Computed values

Rb4Te3Se (space group Pm); HSE06; calculated Eg 1.68 eV
Ba2SrGaO (space group P4/mmm); HSE06; calculated Eg 0.00 eV
C6H5FN2 (space group P-1); HSE06+D3; calculated Eg 4.67 eV
WMo2S3Se3 (space group Cm); HSE06+D3(BJ); calculated Eg 1.19 eV
MoH3F3 (space group R3m), under 12 GPa; r2SCAN+rVV10; calculated Eg 3.12 eV
PtAg3 (space group Pm-3m), under 4 GPa; HSE06; calculated Eg 0.00 eV
Hg4GeSTe4 (space group I4mm); HSE12; calculated Eg 0.00 eV
RbKNaSb (space group P-3m1); DSH+SOC; calculated Eg 1.14 eV